| compound | symmetry | system | theory | remark | result |
|---|---|---|---|---|---|
| molybdenum adatom on platinum (100) | - | - | DFT-PBEsol | the same calculation in r2SCAN+rVV10 missed its lab check on barriers; the adatom is metastable, as it's lower once it enters or rearranges the surface | hopping diffusion barrier in the easiest direction 1.830 eV; barrier for exchange with a surface atom 0.098 eV |
| Cu2O(100) with 5.6 bridging OH per nm² (a model of copper's native oxide) | - | tricarbonyl(trimethylenemethane)ruthenium adsorbed on a full inhibitor layer of (dimethylamino)trimethylsilane (bound by SiMe3(NMe2) + H* → SiC3H9* + C2H7N; 2.8 per nm²), less one molecule per cell,, 1.43 nm² cell, gas at 10 Pa | transition-state theory on HSE06-D3(BJ)//r²SCAN+rVV10 | not checked against measurements; with estimated vibrations | log10 of the equilibrium fractional coverage by the intact molecule, ignoring reactions (250 °C) -6.6 |
| a-In–Ga–Zn–O with cation ratio In:Ga:Zn = 5:1:3 | - | In atom (bonded to 6 O; 3.67 Å from the defect) at an O vacancy holding two H (charge 0; as two H on metals; the missing O was bonded to 3 In and 1 Zn; nearest metals In at 2.0 Å, In at 2.5 Å, Zn at 2.5 Å, In at 2.7 Å and In at 2.8 Å) | HSE06 on r²SCAN geometries | such values missed their lab check, which had only other elements; a learned potential made the glass; includes a lasting rearrangement of the glass | quadrupole coupling C_Q of ¹¹⁵In -111 MHz |
| CH3CH2I adsorbed on W(110) | - | - | detailed balance with unit sticking on rev-vdW-DF2 | this method missed its lab check on binding energies | log10 of the desorption rate constant in s⁻¹ (200 °C) 2.3; log10 of the desorption rate constant in s⁻¹ (300 °C) 4.7; log10 of the desorption rate constant in s⁻¹ (400 °C) 6.3 |
| a-Al₂O₃/a-InGaZnO₄ interface with a nearby oxygen vacancy | - | 2.4 Å into the amorphous InGaZnO4 from interface 1, total charge 0, reaction: the O vacancy + H2 → 2 H on its cations | HISS | one path at one site in one model; not checked against measurements | energy of the transition state relative to the neutral site alone and H2 in the gas 1.12 eV; energy of the final state relative to the neutral site alone and H2 in the gas -0.58 eV |
| Mo (110), bare | - | reaction NH3 → NH2* + H*, 1.12 nm² surface unit cell, gas-phase pressure of 10 Pa | transition-state theory on r²SCAN+rVV10 | this method missed its lab check on sticking probabilities; assumes that the H is carried off | log10 of the net rate per site in s⁻¹, ignoring competing reactions (150 °C) 4.5; log10 of the net rate per site in s⁻¹, ignoring competing reactions (250 °C) 4.7; log10 of the net rate per site in s⁻¹, ignoring competing reactions (350 °C) 4.6; log10 of the net rate per site in s⁻¹, ignoring competing reactions (450 °C) 4.4 |
| sinoite (Si₂N₂O) | - | Si vacancy complexed with substitutional F on the O site, -1 charge state, S = 1, near-C1 symmetry | r²SCAN on HSE06 geometries | - | net spin on all the F atoms 0.00 electrons; net spin on all the N atoms 1.93 electrons; net spin on all the O atoms 0.03 electrons; net spin on all the Si atoms 0.05 electrons |
| the aqueous cleavage of the Si-N bond of Si(OH)3-NH2 (a cluster model of silicon nitride) by F⁻ | - | 4 further explicit waters, etchant at 1 mol/L, associative path | LC-ωPBE-D3(BJ)/SMD//B3LYP-D4 | this method missed its lab check | Gibbs energy of the reactant complex relative to the separated reactants (25 °C) 13.1 kJ/mol; Gibbs energy of the first transition state relative to the separated reactants (Si-F forms, 25 °C) 47.4 kJ/mol; Gibbs energy of the first intermediate relative to the separated reactants (adduct, 25 °C) 31.9 kJ/mol; Gibbs energy of the second transition state relative to the separated reactants (H transfer, 25 °C) 43.9 kJ/mol; Gibbs energy of the second intermediate relative to the separated reactants (adduct, 25 °C) 20.3 kJ/mol; Gibbs energy of the third transition state relative to the separated reactants (H transfer, 25 °C) 21.4 kJ/mol |
| isolated neutral V–Ru atom pair | - | lowest-energy state found, zero impact parameter, as a function of c.m. collision energy | scalar-relativistic MP2 | not checked against measurements; far from CCSD(T), as second order isn't enough | distance of closest approach (at 10 eV) 1.297 Å; distance of closest approach (at 30 eV) 1.179 Å |
| PbZrO₃ | #55 | substitutional P on the Zr site, using elemental reference phases for the atomic chemical potentials | r²SCAN with HSE06 band edges | not checked against measurements | formation energy with Fermi level in mid gap 4.71 eV; most stable charge with Fermi level in mid gap 1 e |
| surface reaction NCH₂CH₂N_ads → NCH₂CHN_ads + H_ads on NiAl(110), Al/Ni termination | - | - | r²SCAN+rVV10//rev-vdW-DF2 | not checked against measurements | reaction energy (each species adsorbed separately) 0.26 eV |
| PbTaS₂ | #194 | cell and coordinates from the r²SCAN meta-GGA | HSE06 + Boltzmann transport with a constant mean free path | the same calculation in r2SCAN missed its lab check; may not be converged; so anisotropic that a polycrystal's value can lie far from the mean | ordinary weak-field Hall coefficient at 295 K (negative if electron-like) (field along a) 10.6 ×10⁻¹⁰ m³/C; ordinary weak-field Hall coefficient at 295 K (negative if electron-like) (field along c) 6.21 ×10⁻¹⁰ m³/C; ordinary weak-field Hall coefficient at 295 K (negative if electron-like) (averaged over directions) 9.14 ×10⁻¹⁰ m³/C |
| monoclinic HfO₂ | - | N interstitial, charge +3, C1 symmetry, local vibrational mode: the highest of 3, mainly a stretch of O-N | DFT-r2SCAN | its lab check passed, but had no case like this | isotope shift of the harmonic wavenumber (¹⁵N in place of ¹⁴N at the defect's N) -24.6 cm-1; isotope shift of the harmonic wavenumber (¹⁸O in place of ¹⁶O at an O 1.26 Å from the defect's N) -26.0 cm-1 |
| CH₂CO/Ru(10-11) adsorption system | - | - | rev-vdW-DF2 | - | zero-point energy change on adsorption 0.08 eV; net Bader charge on the adsorbate -0.77 e; work function change on adsorption (one adsorbate per 0.93 nm²) -0.20 eV; highest harmonic wavenumber of the adsorbate 3113 cm-1 |
| gaseous SnF4(thf)⁻ | - | doublet, in loosely held pieces, anion of: tetrafluoro(tetrahydrofuran)tin | ωB97X-D3(BJ) | - | shortest Sn-F distance 1.953 Å; Sn-O distance 5.321 Å |
| amorphous In-Si-Zn oxide (In:Si:Zn = 3:1:2) | - | - | TASK | a learned potential made the glass; not checked against measurements; this method's gaps are too narrow, to judge by measurements on In-Ga-Zn oxides; larger cells give narrower gaps | calculated gap with tail states 2.34 eV |
| α-quartz SiO₂ | #154 | O self-interstitial complexed with substitutional As on the Si site, charge 0, spin 1/2, about C1 symmetry, nucleus: O with 1 As at 1.72 Å, part of the defect and with the most spin | DD-PBE0 on HSE06 geometries | - | isotropic ¹⁷O hyperfine coupling a -45.8 MHz; axial ¹⁷O hyperfine coupling b (A∥ = a + 2b) -136 MHz; quadrupole coupling eQVzz/h of ¹⁷O 12.2 MHz; net spin on the atom (in its Voronoi cell) 0.880 electrons |
| CHCHCC(C)O + O → CCHCC(C)O + OH reaction with all species adsorbed on Ir(211) | - | - | RPBE//rev-vdW-DF2 | - | activation barrier from the separately adsorbed reactants 2.33 eV |
| HF-induced Si–Si bond breaking in water at a Si(OH)₂-Si edge position of the H-passivated Si10 cage mimicking Si(100) | - | 3 additional explicit H₂O, etchant at 1 mol L⁻¹, associative reaction path | LC-ωPBE-D3(BJ)/SMD//B3LYP-D4 | this method missed its lab check | Gibbs energy of the reactant complex relative to the separated reactants (25 °C) 11.3 kJ/mol; Gibbs energy of the first transition state relative to the separated reactants (Si-F forms and 2 H transfers, 25 °C) 60.8 kJ/mol; Gibbs energy of the first intermediate relative to the separated reactants (adduct, 25 °C) 63.4 kJ/mol; Gibbs energy of the second intermediate relative to the separated reactants (with the bond broken and a new group on the center, 25 °C) 67.6 kJ/mol; Gibbs energy of the third transition state relative to the separated reactants (2 H transfers, 25 °C) 66.0 kJ/mol; Gibbs energy of the product complex relative to the separated reactants (25 °C) -75.1 kJ/mol |
| wurtzite-phase AlN (0001) layer between two grounded Si-terminated NiSi₂ (001) contacts | - | 8 cation layers thick, fluorite-structure NiSi₂ strained to match the film, single domain with abrupt interfaces | r²SCAN+rVV10 | not checked against measurements; an electrode reconstructed | out-of-plane electric field in the film (negative if it opposes the polarization) 4.3 MV/cm |
| gaseous B(NMe2)⁺ | - | doublet, cation of: (dimethylamido)boron | ωB97X-D3(BJ) | - | Hirshfeld charge on the B atom 0.56 e; Hirshfeld charge on the dimethylamido ligand 0.44 e; Hirshfeld spin population on the B atom 0.96; Hirshfeld spin population on the dimethylamido ligand 0.04 |
| Si₃H₈(ad) + Cl(ad) → SiH₃SiH₂SiH₂(ad) + HCl(ad) on PtSi(011) (Si termination, b < a < c) | - | - | rev-vdW-DF2 | not checked against measurements | reaction energy (each species adsorbed separately) 0.57 eV |
| fragmentation of adsorbed Ti(CH₃)₂ into Ti(CH₃) and CH₃ adspecies on Al-terminated Al₃Ti(110) | - | - | rev-vdW-DF2 | this method missed its lab check | activation barrier from the adsorbed reactant 1.04 eV |
| MeSO3H adsorbed on amorphous Al2O3 with 7.2 OH per nm² | - | coverage 0.90 per nm², intact | r²SCAN+rVV10 | one small patch, and a learned potential made the glass; the surface is metastable, as it has a lower form; at best metastable, as a reacted form is lower in r2SCAN+rVV10 | shortest bond from adsorbate O to surface Al 1.93 Å; shortest hydrogen bond (O-H···O, from the adsorbate's H to the acceptor) 1.38 Å; largest change in O-H bond length on adsorption 0.117 Å; largest change in S-O bond length on adsorption -0.075 Å; largest change in S-C bond length on adsorption -0.013 Å |